DFT results

Calculations on a Ga atom (bonded to 4 O; 3.97 Å from the defect) at an O vacancy (charge +2; the missing O was bonded to 1 In, 1 Ga and 2 Zn; nearest metals Zn at 2.2 Å, Zn at 2.4 Å, In at 2.4 Å, Ga at 3.0 Å and In at 3.6 Å) in InGaZnO4 in the amorphous phase with r²SCAN (remark: such values missed their lab check; a learned potential made the glass; includes a lasting rearrangement of the glass; the sign means little, as η is near 1) yield a ⁷¹Ga NMR quadrupolar coupling parameter C_Q of -25.3 MHz and an electric field gradient asymmetry parameter of 0.99.